Crystal  System  Theory  Remark  Result
rutile TiO2 with 4 Al for Ti and 2 O vacancies in 12 formula units  one quasi-random cell, stress-free, space group Pm, the ideal rutile cell's axes a ≤ b  PBEsol on r²SCAN+rVV10 geometries  not checked against measurements  average aluminum Born charge along a 3.16 e; average Born effective charge of Al along the b axis 3.16 e; average Born effective charge of Al along the c axis 3.65 e; average titanium Born charge along a 5.25 e; average Born effective charge of Ti along the b axis 5.25 e; average Born effective charge of Ti along the c axis 6.10 e
rutile TiO2 with 2 Al for Ti and 1 O vacancy in 16 formula units  lowest arrangement found, (100) film at -2% biaxial strain, space group Cm, the ideal rutile cell's axes  PBEsol on r²SCAN+rVV10 geometries  not checked against measurements; the rutile cell can't hold a distortion that may lower it  average aluminum Born charge along a 3.95 e; average Born effective charge of Al along the b axis 3.82 e; average Born effective charge of Al along the c axis 3.45 e; average titanium Born charge along a 5.60 e; average Born effective charge of Ti along the b axis 5.27 e; average Born effective charge of Ti along the c axis 7.10 e
rutile TiO2 with 2 Al for Ti and 1 O vacancy in 24 formula units  lowest arrangement found, stress-free, space group Amm2, the ideal rutile cell's axes a ≤ b  PBEsol on r²SCAN+rVV10 geometries  not checked against measurements  average aluminum Born charge along a 4.08 e; average Born effective charge of Al along the b axis 4.08 e; average Born effective charge of Al along the c axis 3.47 e; average titanium Born charge along a 5.72 e; average Born effective charge of Ti along the b axis 5.72 e; average Born effective charge of Ti along the c axis 7.26 e
rutile-phase TiO2 containing 2 Al in place of Ti and 1 vacant O site per 8 formula units  epitaxial (110) film at a biaxial strain of +2%, most stable of the arrangements tested, Cm phase, in the ideal rutile frame with a ≤ b  PBEsol on r²SCAN+rVV10 geometries  not checked against measurements  average aluminum Born charge along a 3.47 e; average Born effective charge of Al along the b axis 3.47 e; average Born effective charge of Al along the c axis 3.56 e; average titanium Born charge along a 5.27 e; average Born effective charge of Ti along the b axis 5.27 e; average Born effective charge of Ti along the c axis 6.19 e
rutile TiO2 supercell (8 formula units) containing 1 interstitial H plus 1 Al substituting for Ti  lowest-energy config. found, fully strained (101) epi film on IrO2, SG P1, ideal rutile a, b, c axes  PBEsol on r²SCAN+rVV10 geometries  not checked against measurements; for one orientation of the dopants  average aluminum Born charge along a 3.57 e; average Born effective charge of Al along the b axis 3.53 e; average Born effective charge of Al along the c axis 3.88 e; average titanium Born charge along a 6.08 e; average Born effective charge of Ti along the b axis 5.65 e; average Born effective charge of Ti along the c axis 6.95 e
rutile-phase TiO2 containing 2 Al in place of Ti and 1 vacant O site per 8 formula units  lowest-energy config. found, fully strained (101) epi film on IrO2, SG P1, ideal rutile a, b, c axes  PBEsol on r²SCAN+rVV10 geometries  not checked against measurements  average aluminum Born charge along a 3.48 e; average Born effective charge of Al along the b axis 3.41 e; average Born effective charge of Al along the c axis 3.51 e; average titanium Born charge along a 5.29 e; average Born effective charge of Ti along the b axis 5.13 e; average Born effective charge of Ti along the c axis 6.38 e
rutile-phase TiO2 containing 2 Al in place of Ti and 1 vacant O site per 16 formula units  lowest arrangement found, (101) film strained 50% of the way to the lattice of IrO2, space group Cm, the ideal rutile cell's axes  PBEsol on r²SCAN+rVV10 geometries  not checked against measurements; the rutile cell can't hold a distortion that may lower it; functionals give different space groups; for one orientation of the dopants  average aluminum Born charge along a 3.94 e; average Born effective charge of Al along the b axis 3.89 e; average Born effective charge of Al along the c axis 3.47 e; average titanium Born charge along a 5.57 e; average Born effective charge of Ti along the b axis 5.46 e; average Born effective charge of Ti along the c axis 7.12 e
rutile TiO2 codoped with 1 Al_Ti and 1 F_O per 8 f.u.  epitaxial (110) film at a biaxial strain of -2%, most stable of the arrangements tested, Cm phase, in the ideal rutile frame with a ≤ b  PBEsol on r²SCAN+rVV10 geometries  not checked against measurements  average aluminum Born charge along a 3.56 e; average Born effective charge of Al along the b axis 3.56 e; average Born effective charge of Al along the c axis 3.79 e; average titanium Born charge along a 5.64 e; average Born effective charge of Ti along the b axis 5.64 e; average Born effective charge of Ti along the c axis 6.78 e
rutile TiO2 with 1 Al for Ti and 1 F for O in 8 formula units  lowest arrangement found, (101) film clamped to the lattice of SnO2, space group P1, the ideal rutile cell's axes  PBEsol on r²SCAN+rVV10 geometries  not checked against measurements; for one orientation of the dopants  average aluminum Born charge along a 3.51 e; average Born effective charge of Al along the b axis 3.51 e; average Born effective charge of Al along the c axis 3.92 e; average titanium Born charge along a 5.17 e; average Born effective charge of Ti along the b axis 5.16 e; average Born effective charge of Ti along the c axis 6.70 e
Ruddlesden-Popper Sr4Ti3O10 with 1 Al for Ti and 1 Nb for Ti in 2 formula units  lowest arrangement found, stress-free, space group Cmmm, the ideal Ruddlesden-Popper cell's axes a ≤ b  PBEsol on r²SCAN+rVV10 geometries  not checked against measurements  average aluminum Born charge along a 4.06 e; average Born effective charge of Al along the b axis 4.06 e; average Born effective charge of Al along the c axis 3.95 e; average niobium Born charge along a 6.24 e; average Born effective charge of Nb along the b axis 6.24 e; average Born effective charge of Nb along the c axis 7.56 e
rutile TiO2 with 1 Al for Ti and 1 interstitial H in 8 formula units  lowest arrangement found, (101) film clamped to the lattice of RuO2, space group P1, the ideal rutile cell's axes  PBEsol on r²SCAN+rVV10 geometries  not checked against measurements; for one orientation of the dopants  average aluminum Born charge along a 3.57 e; average Born effective charge of Al along the b axis 3.54 e; average Born effective charge of Al along the c axis 3.88 e; average titanium Born charge along a 6.10 e; average Born effective charge of Ti along the b axis 5.69 e; average Born effective charge of Ti along the c axis 6.95 e
rutile TiO2 with 2 Al for Ti and 2 F for O in 8 formula units  lowest arrangement found, stress-free, space group Cm, the ideal rutile cell's axes a ≤ b  PBEsol on r²SCAN+rVV10 geometries  not checked against measurements  average aluminum Born charge along a 3.72 e; average Born effective charge of Al along the b axis 3.72 e; average Born effective charge of Al along the c axis 3.47 e; average titanium Born charge along a 5.18 e; average Born effective charge of Ti along the b axis 5.18 e; average Born effective charge of Ti along the c axis 6.70 e